DFT results

| Formula | Space group | System | Method | Unit-cell parameter a [Å] | Unit-cell parameter c [Å] | Mass density [g/cm³] | avg. NN distance rNN [Å] | Minimum distance from Fe to its nearest neighbors [Å] | Distance from iron to the furthest atom in its first coordination sphere [Å] |
|---|---|---|---|---|---|---|---|---|---|
| tetragonal Fe₂CrCSn | No. 123 | +1.5% uniaxial strain along [001] | DFT (r2SCAN) | 3.899 | 4.122 | 7.801 | 2.133 | 1.950 | 1.950 |